Simulation summary

crystal & symmetry & case & theory & spectral reflectance at 589 nm [%] & refractive index at a wavelength of 589 nm & optical constant k at λ = 589 nm & refractive index at a wavelength of 193 nm & optical constant k at λ = 193 nm \\
\hline
AgAuBi₂CuIn & Pmm2 & SL with (m, n) = (1, 1) & r2SCAN-L & 67.57 & 1.960 & 3.926 & 0.866 & 1.806 \\